compound  case  method  remark  result
a-SiO2 with an OH site density of 4.1 sites/nm²  reaction O-[C10H23Si]* + MoO2Cl2 → O-MoOCl2(O[C10H23Si])* at a full inhibitor layer of (dimethylamino)dimethyl(octyl)silane (bound by SiMe2(nOct)(NMe2) + H* → SiC10H23* + C2H7N; 2.8 per nm²), less one molecule per cell,, cell footprint 1.45 nm², gas pressure set to 10 Pa  transition-state theory on HSE06-D3(BJ)//r²SCAN+rVV10  not checked against measurements; one patch of a glass that a learned potential made; the product can fall back, so it assumes a further step that takes 1 s; the reference layer relaxed to a lower form; the slab has a lower form; with estimated vibrations  base-10 logarithm of the per-site net rate in s⁻¹ at 250 °C, assuming no competing reactions -12.2; base-10 logarithm of the per-site net rate in s⁻¹ at 400 °C, assuming no competing reactions -11.5; base-10 logarithm of the per-site net rate in s⁻¹ at 550 °C, assuming no competing reactions -12.0
hydroxylated monoclinic ZrO2(-111), with 4.5 bridging OH per nm², carrying the product of O-H* + Ru(cymene)(chd) → O-Ru(cymene)(chd·H)*  reaction Ru(cymene)(chd·H)* + H2 → RuH(cymene)* + chd·H2, cell footprint 1.33 nm², gas pressure set to 10 Pa  transition-state theory on r²SCAN+rVV10  not checked against measurements; a lower path may exist  Arrhenius activation energy of the reaction from the adsorbed state at 250 °C 0.79 eV; log₁₀ of the Arrhenius prefactor for the surface reaction starting from the adsorbed state, in s⁻¹, at 250 °C 12.6; log10 of the surface reaction rate constant relative to the adsorbed state, k in s⁻¹, T = 250 °C 5.0; decadic logarithm of the reverse reaction rate constant, k in s⁻¹, at 250 °C 10.6; log10 of the reactive uptake coefficient at 250 °C -11.4